* cubic In2MnCdF6 (space group Fm-3m): DFT-r2SCAN (remark: not the ground state) mean electron mass 0.47 m_e
* tetragonal Li2BeSnSe4 (space group I-4): DFT (LDA) mean electron mass 0.27 m_e
* rhombohedral BeMg3TeS3 (space group R3m): DFT-PBEsol mean electron mass 0.33 m_e
* triclinic BaGe2O5 (space group P-1): DFT-r2SCAN mean electron mass 0.34 m_e
* rhombohedral ordered Mg0.2Cd0.2Zn0.6Se (space group R3m): DFT (LDA) mean electron mass 0.09 m_e
* Mg2Hg4Se5Te (space group P3m1): HISS mean electron mass 0.08 m_e
* Ba3Se2Te (space group P-3m1): DFT-PBEsol mean electron mass 0.38 m_e
* orthorhombic LiInSi2O6 (space group C222): DFT-r2SCAN mean electron mass 0.58 m_e
* rhombohedral Al2B3P4Sb (space group R3m): DFT-r2SCAN mean electron mass 0.35 m_e
* monoclinic Ca2Nb2O7 (space group C2/m): DFT-PBEsol (remark: doubtful) mean electron mass 2.37 m_e
* Ga3PAsSb (space group Cm): HLE17 mean electron mass 0.04 m_e
* Rb2Pt (space group Fm-3m): DFT (LDA) mean electron mass 0.51 m_e